HSE gives BaMgAu [P-62m] (remark: doubtful: the cells may differ in a second way, such as a distortion that only some of them made, so their differences needn't come from the stated change) a density of states within about 0.2 eV of the Fermi level of 0.630 states/eV per atom. OFR2 predicts that Ta<sub>2</sub>Cu [Fmmm] has a density of states within about 0.2 eV of the Fermi level of 0.738 states/eV per atom and a mean Fermi velocity of 4.699 10⁵ m/s. r2SCAN+SOC predicts that Ag2Ni [P-3m1] (on the lattice of Pt2Ni) has a density of states within about 0.2 eV of the Fermi level of 0.617 states/eV per atom. SCAN gives Cr<sub>2</sub>PtPdNi<sub>2</sub> [P4/mmm] (remark: not the ground state; doubtful) a density of states within about 0.2 eV of the Fermi level of 0.990 states/eV per atom. optB88-vdW gives MnFePd<sub>2</sub>Ni<sub>4</sub> [P4/mmm] (+0.5% biaxial strain in the (001) plane) a density of states within about 0.2 eV of the Fermi level of 0.737 states/eV per atom, a spin polarisation near the Fermi level of -40.00 % and a largest spin moment on one atom of 3.459 μB. rMS-RPBEl predicts that Na<sub>2</sub>NiCuAs<sub>2</sub> [P-6m2] has a density of states within about 0.2 eV of the Fermi level of 0.581 states/eV per atom. GGA-PBEsol predicts that Sr<sub>2</sub>AuHg<sub>3</sub> [Imm2] (on the lattice of Sr2AuZn3) has a density of states within about 0.2 eV of the Fermi level of 0.559 states/eV per atom. GGA-PBEsol gives Sc<sub>5</sub>PSe<sub>4</sub> [I4/m] (+1.6% uniaxial strain along [100], other dimensions held) a density of states within about 0.2 eV of the Fermi level of 0.515 states/eV per atom, an energy relative to the unstrained cell of 2.484 meV/atom and a uniaxial stress, positive in tension of 2.551 GPa.